Formula & Space group & System & Functional & Remark & Result \\
\hline
hydroxyl-terminated monoclinic HfO$_{2}$ ($\bar{1}$11) (terminal OH: 2.3 nm⁻², bridging OH: 2.3 nm⁻², H$_{2}$O: 2.3 nm⁻²) & - & F atom (in C5HF6O2; bonded to C; one of 6 alike) of reacted hexafluoroacetylacetone (enol) (split into C5HF6O2 (on Hf) and H (on O)), coverage 0.76 per nm² & r2SCAN+rVV10 & other products may be lower & length of the F–C bond 1.34 Å; height h above the top non-H atom of the adsorbate-free slab 4.2 Å \\
formation of [Ru(C$_{2}$H$_{3}$O$_{2}$)$_{3}$(H$_{2}$O)$_{3}$] from [Ru(C$_{2}$H$_{3}$O$_{2}$)$_{2}$(H$_{2}$O)$_{4}$]⁺ and C$_{2}$H$_{3}$O$_{2}$⁻ in aqueous solution with loss of H$_{2}$O & - & ligand, in any protonation state: acetate & ωB97M-V/C-PCM//B3LYP-D4 with no outer waters & the same calculation in ωB97M-V/SMD missed its lab check & base-10 logarithm of the binding constant K at 25 °C 16.6 \\
TiO$_{2}$-terminated (001) surface of tetragonal SrTiO$_{3}$, bare before adsorbing 0.8 HF per nm² & - & reaction HF(g) → HF(surface, split or whole), 1.21 nm² cell & r2SCAN+rVV10 & not checked against measurements & mean reaction energy between zero coverage and this coverage -2.10 eV \\
a-GaZnO (Ga:Zn = 1:2) & - & 11 non-hydroxyl O atoms (those within 4 Å of the defect) at interstitial H (charge -1; as a hydroxyl; nearest metals Ga at 2.3 Å, Zn at 2.4 Å, Ga at 2.6 Å, Ga at 2.7 Å and Zn at 2.8 Å) & DFT (r2SCAN) & not checked against measurements; a learned potential made the glass; it may ionize in a larger cell; metals trap two of the electrons, and in HSE06 such forms are almost never as stable as charge +1; without the cell's charged background, about 0.2 eV higher per unit of positive charge & average initial-state O 1s core-level binding energy shift relative to the same atoms in the defect-free structure 0.00 eV \\
NbB2 & P6/mmm & Fe on Nb's site & optB86b-vdW on r2SCAN geometries & not checked against measurements & solution energy of Fe relative to bulk Fe and bulk Nb 2.11 eV \\
amorphous In-Ga-Zn-O (In:Ga:Zn = 3:2:1) & - & Ga atom (bonded to 4 O; to 5 O without the defect; 2.42 Å from the defect) at an O vacancy (charge +2; the missing O was bonded to 3 In and 1 Ga; nearest metals In at 2.3 Å, In at 2.4 Å, Ga at 2.4 Å, In at 2.5 Å and Ga at 3.7 Å) & HSE06 on r2SCAN geometries & such values missed their lab check; a learned potential made the glass & ⁷¹Ga quadrupole coupling constant (C_Q) 18.3 MHz \\
quartz (SiO$_{2}$) & P3$_{2}$21 & pair made of Al substituting for Si and C substituting for Si (AlSi–CSi), net spin 1 μB at charge 0 and 0 μB at charge -1 & DD-r2SCAN & - & ΔQ in the one-dimensional configuration coordinate diagram (0/-1) 6.15 amu^½ Å; largest single-atom relaxation between charge states 0 and -1 0.70 Å \\
parallel bilayer of SnS$_{2}$ sliding from AbC AbC to AbC BcA stacking & - & sites lettered from the bottom, anions in capitals & rev-vdW-DF2 & not checked against measurements; this method probably binds layers somewhat too strongly & E$_{b}$ (AbC AbC) 17.22 meV/Å²; interlayer sliding barrier out of the AbC AbC stacking 26.06 meV per unit cell; E$_{b}$ per area for sliding from AbC AbC stacking order 2.227 meV/Å²; sliding barrier starting from the AbC BcA stacking configuration 9.99 meV per unit cell \\